Compound, Symmetry, Case, Theory, Result
La4MgZn, P4/mmm, "calcium on the magnesium site (Ca(Mg)), 1 in 4", MS0, electronic DOS in a window of about ±0.4 eV centered on the Fermi energy 1.210 states/eV per atom
B4Mo2Ti3W, Amm2, "neutral antisite molybdenum on the titanium sublattice (Mo(Ti)) (10-fold site), 30-atom cell", DFT-PBEsol, electronic DOS in a window of about ±0.4 eV centered on the Fermi energy 0.331 states/eV per atom
Au6PdSn, P-6m2, -, DFT (LDA), electronic DOS in a window of about ±0.4 eV centered on the Fermi energy 0.329 states/eV per atom
CuGePSe, R3m, "neutral germanium-site vacancy (V(Ge)), 28-atom cell", DFT-r2SCAN, electronic DOS in a window of about ±0.4 eV centered on the Fermi energy 0.381 states/eV per atom
Al2CuRh, Fm-3m, "tin on the aluminum site (Sn(Al)), 1 in 16", MS-B86bl, electronic DOS in a window of about ±0.4 eV centered on the Fermi energy 0.362 states/eV per atom
CoCu2Ni, P3m1, "gallium on the nickel site (Ga(Ni)) (next to 3 Co, 3 Cu and 6 Ni), 12.5% Ga", vdW-DF-cx, electronic DOS in a window of about ±0.4 eV centered on the Fermi energy 0.765 states/eV per atom; spin polarization around the Fermi energy -25.40 %; total magnetic moment per cell 13.02 μB; largest atomic spin magnetic moment 1.614 μB
Nb5Si3, Fmmm, "Pt substituting for Nb (11-fold site), 1 in 20", r2SCAN+SOC, electronic DOS in a window of about ±0.4 eV centered on the Fermi energy 0.402 states/eV per atom
AlBaSi2Zn, I-4m2, "cobalt on the silicon site (Co(Si)), 10% Co", DFT-r2SCAN, electronic DOS in a window of about ±0.4 eV centered on the Fermi energy 0.304 states/eV per atom
Ca2Ga2Sr, I4/mmm, "lanthanum on the strontium site (La(Sr)), 1 in 5", r2SCAN+SOC, electronic DOS in a window of about ±0.4 eV centered on the Fermi energy 0.811 states/eV per atom
CScTeY, P6_3mc, -, AM05, electronic DOS in a window of about ±0.4 eV centered on the Fermi energy 0.228 states/eV per atom
Ge3SiSn3, Cm, -, HSE12, electronic DOS in a window of about ±0.4 eV centered on the Fermi energy 0.017 states/eV per atom
Magnéli phase O15Ti8, -, "nitrogen on the oxygen site (N(O)) (site 14 of 15), 1 in 30", BLYP, electronic DOS in a window of about ±0.4 eV centered on the Fermi energy 0.480 states/eV per atom; spin polarization around the Fermi energy 17.62 %; total magnetic moment per cell 2.169 μB; largest atomic spin magnetic moment 0.300 μB
YZn2Al2, I4/mmm, "neutral Y-on-Al antisite, 25-atom cell", DFT-HSE06, electronic DOS in a window of about ±0.4 eV centered on the Fermi energy 0.281 states/eV per atom
Mg3RhPt2, P-3m1, "Cd substituting for Mg (next to 4 Pt and 4 Rh), 1 in 24", r2SCAN+SOC, electronic DOS in a window of about ±0.4 eV centered on the Fermi energy 0.236 states/eV per atom
C4NbSi2Ti, P3m1, "neutral carbon-site vacancy (V(C)) (next to 1 Si and 3 Ti), 32-atom cell", r2SCAN+rVV10, electronic DOS in a window of about ±0.4 eV centered on the Fermi energy 0.267 states/eV per atom
C2Hf3NbSi2, P3m1, "neutral antisite niobium on the hafnium sublattice (Nb(Hf)) (site 1 of 3), 32-atom cell", DFT-HSE06, electronic DOS in a window of about ±0.4 eV centered on the Fermi energy 0.326 states/eV per atom
MgSe8Zr4, C2/m, "sulfur on the selenium site (S(Se)) (site 1 of 3), 1 in 16", MS0, electronic DOS in a window of about ±0.4 eV centered on the Fermi energy 0.389 states/eV per atom
CuGaO8Sn3, Cm, -, DFT-HSE06, electronic DOS in a window of about ±0.4 eV centered on the Fermi energy 0.090 states/eV per atom
AlIrMn2, F-43m, -, r2SCAN+rVV10, electronic DOS in a window of about ±0.4 eV centered on the Fermi energy 0.330 states/eV per atom; largest atomic spin magnetic moment 4.002 μB
La4Mg3Y, P4/mmm, "strontium on the lanthanum site (Sr(La)) (13-fold site), 1 in 16", BEEF-vdW, electronic DOS in a window of about ±0.4 eV centered on the Fermi energy 1.293 states/eV per atom
BaCaFe2O6, P4/mmm, "Sr substituting for Ca, 1 in 4", DFT-HSE06, electronic DOS in a window of about ±0.4 eV centered on the Fermi energy 0.093 states/eV per atom; spin polarization around the Fermi energy 97.63 %; total magnetic moment per cell 32 μB; largest atomic spin magnetic moment 3.614 μB
Hf5In3, Cmmm, -, HISS, electronic DOS in a window of about ±0.4 eV centered on the Fermi energy 0.569 states/eV per atom
AuSn3Ta12, Fm-3, -, DFT-r2SCAN, electronic DOS in a window of about ±0.4 eV centered on the Fermi energy 0.990 states/eV per atom; Ta3Sn–Ta3Au mixing energy (Pm-3n endmembers as reference) 19.80 meV per atom
Al5MoTi2, P4/mmm, "niobium on the titanium site (Nb(Ti)) (site 2 of 2), 1 in 8", DFT-r2SCAN, electronic DOS in a window of about ±0.4 eV centered on the Fermi energy 0.603 states/eV per atom
Al4CN3V8, P-3m1, -, DFT-r2SCAN, electronic DOS in a window of about ±0.4 eV centered on the Fermi energy 0.640 states/eV per atom
CaIrMg2, Cmcm, "lead on the magnesium site (Pb(Mg)), 1 in 16", rMS-RPBEl, electronic DOS in a window of about ±0.4 eV centered on the Fermi energy 0.462 states/eV per atom
TaNbW2, F-43m, "Zr substituting for Ta, 25% Zr", r2SCAN+SOC, electronic DOS in a window of about ±0.4 eV centered on the Fermi energy 0.801 states/eV per atom
Ga4PtSr2Zn3, P-4m2, -, DFT-PBEsol, electronic DOS in a window of about ±0.4 eV centered on the Fermi energy 0.447 states/eV per atom
Zr5NbPt2, P-4m2, -, r2SCAN-L, electronic DOS in a window of about ±0.4 eV centered on the Fermi energy 1.000 states/eV per atom
Ti2TaRu4Al, R3m, -, DFT-HSE06, electronic DOS in a window of about ±0.4 eV centered on the Fermi energy 0.051 states/eV per atom
In3Ni2, P-3m1, "sodium on the nickel site (Na(Ni)), 1 in 12", DFT (LDA), electronic DOS in a window of about ±0.4 eV centered on the Fermi energy 0.356 states/eV per atom
AlAu8Pd2, P-1, "neutral palladium-site vacancy (V(Pd)), 33-atom cell", DFT-r2SCAN, electronic DOS in a window of about ±0.4 eV centered on the Fermi energy 0.338 states/eV per atom